formula; symmetry; functional; result
C26H34Cl2N6O4; #2; r2SCAN+rVV10; "number of 2p electrons per carbon atom in filled states 2.8; normalized first moment of the occupied C 2p projected density of states about the VBM -4.82 eV; number of 1s electrons per hydrogen atom in filled states 0.6; normalized first moment of the occupied H 1s projected density of states about the VBM -6.04 eV; number of 2p electrons per oxygen atom in filled states 5.0; normalized first moment of the occupied O 2p projected density of states about the VBM -3.88 eV"
AgCa2Si; #160; r2SCAN+rVV10; "number of 4d electrons per silver atom in filled states 9.8; occupied Ag 4d band centre relative to EF -5.60 eV; number of 3p electrons per silicon atom in filled states 4.1; occupied Si 3p band centre relative to EF -2.17 eV"
SrIrPdGaSn; P4/nmm; r2SCAN; "number of 5d electrons per iridium atom in filled states 8.3; occupied Ir 5d band centre relative to EF -2.48 eV; number of 4d electrons per palladium atom in filled states 9.4; occupied Pd 4d band centre relative to EF -3.15 eV; number of 4s electrons per gallium atom in filled states 1.3; occupied Ga 4s band centre relative to EF -6.62 eV"
Ag3AuPd4; #139; r2SCAN; "number of 4d electrons per palladium atom in filled states 9.5; occupied Pd 4d band centre relative to EF -1.98 eV; number of 4d electrons per silver atom in filled states 9.8; occupied Ag 4d band centre relative to EF -4.27 eV; number of 5d electrons per gold atom in filled states 9.7; occupied Au 5d band centre relative to EF -3.99 eV"
O5SbTl5; #36; r2SCAN; "number of 6s electrons per thallium atom in filled states 1.6; normalized first moment of the occupied Tl 6s projected density of states about the VBM -3.75 eV; number of 6p electrons per thallium atom in filled states 0.8; normalized first moment of the occupied Tl 6p projected density of states about the VBM -2.85 eV; number of 5s electrons per antimony atom in filled states 0.7; normalized first moment of the occupied Sb 5s projected density of states about the VBM -8.05 eV"
Ac2AsO2; #2; r2SCAN; "number of 6d electrons per actinium atom in filled states 1.3; normalized first moment of the occupied Ac 6d projected density of states about the VBM -2.97 eV; number of 5f electrons per actinium atom in filled states 0.4; normalized first moment of the occupied Ac 5f projected density of states about the VBM -2.60 eV; number of 4s electrons per arsenic atom in filled states 1.6; normalized first moment of the occupied As 4s projected density of states about the VBM -9.39 eV"
BCaIr; #64; r2SCAN; "number of 5d electrons per iridium atom in filled states 8.1; occupied Ir 5d band centre relative to EF -3.01 eV; number of 2p electrons per boron atom in filled states 2.7; occupied B 2p band centre relative to EF -3.44 eV"
BaGa2InSn; #44; r2SCAN; "number of 4s electrons per gallium atom in filled states 1.2; occupied Ga 4s band centre relative to EF -6.29 eV; number of 4p electrons per gallium atom in filled states 2.2; occupied Ga 4p band centre relative to EF -3.33 eV; number of 5s electrons per tin atom in filled states 1.3; occupied Sn 5s band centre relative to EF -7.82 eV"
Cu3GeTa2; #194; r2SCAN; "number of 5d electrons per tantalum atom in filled states 4.2; occupied Ta 5d band centre relative to EF -1.91 eV; number of 3d electrons per copper atom in filled states 9.7; occupied Cu 3d band centre relative to EF -3.45 eV; number of 4s electrons per germanium atom in filled states 1.4; occupied Ge 4s band centre relative to EF -9.80 eV"
Ba2S2Se2Zr; #139; r2SCAN+rVV10; "number of 5p electrons per barium atom in filled states 6.0; normalized first moment of the occupied Ba 5p projected density of states about the VBM -12.35 eV; number of 4d electrons per zirconium atom in filled states 2.7; number of 4p electrons per selenium atom in filled states 5.2; normalized first moment of the occupied Se 4p projected density of states about the VBM -1.18 eV; number of 3p electrons per sulfur atom in filled states 4.9"
Nd3Se4; #220; r2SCAN+rVV10; "number of 5d electrons per neodymium atom in filled states 2.0; number of 4p electrons per selenium atom in filled states 4.6; occupied Se 4p band centre relative to EF -4.55 eV"
GeSe3Si; #162; r2SCAN+rVV10; "number of 4s electrons per germanium atom in filled states 1.7; occupied Ge 4s band centre relative to EF -7.39 eV; number of 4p electrons per germanium atom in filled states 2.0; number of 3p electrons per silicon atom in filled states 2.4; number of 4p electrons per selenium atom in filled states 4.3; occupied Se 4p band centre relative to EF -3.04 eV"
BaO8Si2Te; #12; r2SCAN; "number of 5p electrons per tellurium atom in filled states 1.3; normalized first moment of the occupied Te 5p projected density of states about the VBM -7.21 eV; number of 2p electrons per oxygen atom in filled states 5.1; normalized first moment of the occupied O 2p projected density of states about the VBM -2.84 eV"
BaGaNi; #12; r2SCAN+rVV10; "number of 4p electrons per gallium atom in filled states 2.7; occupied Ga 4p band centre relative to EF -2.16 eV"
Ag4La5Ru; #123; r2SCAN; "number of 5d electrons per lanthanum atom in filled states 2.3; occupied La 5d band centre relative to EF -1.79 eV; number of 4f electrons per lanthanum atom in filled states 0.2; occupied La 4f band centre relative to EF -1.49 eV; number of 4d electrons per ruthenium atom in filled states 7.4; occupied Ru 4d band centre relative to EF -1.70 eV"
Au3Ca2GaZn4; #115; r2SCAN; "number of 4p electrons per gallium atom in filled states 3.2; occupied Ga 4p band centre relative to EF -2.88 eV"
LaYNi2Si2; P-3m1; r2SCAN; "number of 5d electrons per lanthanum atom in filled states 2.2; occupied La 5d band centre relative to EF -2.22 eV; number of 4f electrons per lanthanum atom in filled states 0.2; occupied La 4f band centre relative to EF -1.49 eV; number of 4d electrons per yttrium atom in filled states 2.0; occupied Y 4d band centre relative to EF -2.40 eV"
NbPdPtRu; #47; r2SCAN; "number of 4d electrons per niobium atom in filled states 4.0; occupied Nb 4d band centre relative to EF -3.37 eV; number of 4d electrons per ruthenium atom in filled states 7.3; occupied Ru 4d band centre relative to EF -2.50 eV; number of 4d electrons per palladium atom in filled states 9.1; occupied Pd 4d band centre relative to EF -3.86 eV"
AsCaLaTe; #160; r2SCAN+rVV10; "number of 5d electrons per lanthanum atom in filled states 1.9; number of 4f electrons per lanthanum atom in filled states 0.2; normalized first moment of the occupied La 4f projected density of states about the VBM -0.94 eV; number of 4s electrons per arsenic atom in filled states 1.6; normalized first moment of the occupied As 4s projected density of states about the VBM -9.13 eV; number of 4p electrons per arsenic atom in filled states 4.3"
Au4Ga7Y3; #12; r2SCAN; "number of 4d electrons per yttrium atom in filled states 2.1; occupied Y 4d band centre relative to EF -2.67 eV; number of 5d electrons per gold atom in filled states 9.5; occupied Au 5d band centre relative to EF -5.52 eV; number of 4s electrons per gallium atom in filled states 1.2; occupied Ga 4s band centre relative to EF -6.75 eV"
AsFRuSr; #129; r2SCAN; "number of 2p electrons per fluorine atom in filled states 5.8; occupied F 2p band centre relative to EF -6.59 eV"
Bi2IrSc6; #189; r2SCAN; "number of 6p electrons per bismuth atom in filled states 4.0; occupied Bi 6p band centre relative to EF -3.27 eV"
C11H14N4O9Zn; #2; r2SCAN+rVV10; "number of 2p electrons per nitrogen atom in filled states 3.8; normalized first moment of the occupied N 2p projected density of states about the VBM -5.23 eV; number of 1s electrons per hydrogen atom in filled states 0.5; normalized first moment of the occupied H 1s projected density of states about the VBM -7.31 eV"
Al3WZr2; #166; r2SCAN; "number of 4d electrons per zirconium atom in filled states 3.0; occupied Zr 4d band centre relative to EF -1.71 eV; number of 5d electrons per tungsten atom in filled states 5.2; occupied W 5d band centre relative to EF -1.99 eV; number of 3p electrons per aluminum atom in filled states 2.3; occupied Al 3p band centre relative to EF -3.26 eV"
Br8CsK2V; #10; r2SCAN+rVV10; "number of 4p electrons per bromine atom in filled states 5.4; occupied Br 4p band centre relative to EF -2.27 eV"
In2La7Pt2; #44; r2SCAN; "number of 5d electrons per lanthanum atom in filled states 2.1; occupied La 5d band centre relative to EF -1.54 eV; number of 4f electrons per lanthanum atom in filled states 0.1; occupied La 4f band centre relative to EF -1.57 eV; number of 5d electrons per platinum atom in filled states 8.8; occupied Pt 5d band centre relative to EF -3.59 eV"
Nb2Co2AlSb; I-42d; r2SCAN; "number of 4d electrons per niobium atom in filled states 4.3; normalized first moment of the occupied Nb 4d projected density of states about the VBM -2.17 eV; number of 3d electrons per cobalt atom in filled states 7.9; normalized first moment of the occupied Co 3d projected density of states about the VBM -1.74 eV; number of 3p electrons per aluminum atom in filled states 2.4; normalized first moment of the occupied Al 3p projected density of states about the VBM -2.10 eV"
C10H10N6; #2; r2SCAN+rVV10; "number of 2p electrons per carbon atom in filled states 2.8; normalized first moment of the occupied C 2p projected density of states about the VBM -4.49 eV; number of 1s electrons per hydrogen atom in filled states 0.7; normalized first moment of the occupied H 1s projected density of states about the VBM -6.05 eV; number of 2p electrons per nitrogen atom in filled states 3.2; normalized first moment of the occupied N 2p projected density of states about the VBM -4.16 eV"
AgF6SrY; #163; r2SCAN; "number of 4d electrons per silver atom in filled states 10; normalized first moment of the occupied Ag 4d projected density of states about the VBM -0.61 eV; number of 4d electrons per yttrium atom in filled states 1.0; normalized first moment of the occupied Y 4d projected density of states about the VBM -4.03 eV; number of 2p electrons per fluorine atom in filled states 5.7; normalized first moment of the occupied F 2p projected density of states about the VBM -3.40 eV"
C18H10CrO5; #2; r2SCAN+rVV10; "number of 3d electrons per chromium atom in filled states 5.2; normalized first moment of the occupied Cr 3d projected density of states about the VBM -1.34 eV; number of 1s electrons per hydrogen atom in filled states 0.7; normalized first moment of the occupied H 1s projected density of states about the VBM -6.37 eV; number of 2p electrons per carbon atom in filled states 2.6; normalized first moment of the occupied C 2p projected density of states about the VBM -5.47 eV"
Cl2CrI; #12; r2SCAN+U+rVV10; "number of 3d electrons per chromium atom in filled states 4.5; normalized first moment of the occupied Cr 3d projected density of states about the VBM -2.49 eV; number of 5p electrons per iodine atom in filled states 5.2; normalized first moment of the occupied I 5p projected density of states about the VBM -1.43 eV; number of 3p electrons per chlorine atom in filled states 5.4; normalized first moment of the occupied Cl 3p projected density of states about the VBM -2.98 eV"
AsGaO4; #20; r2SCAN; "number of 4p electrons per arsenic atom in filled states 1.2; normalized first moment of the occupied As 4p projected density of states about the VBM -4.24 eV; number of 2p electrons per oxygen atom in filled states 4.9; normalized first moment of the occupied O 2p projected density of states about the VBM -1.89 eV"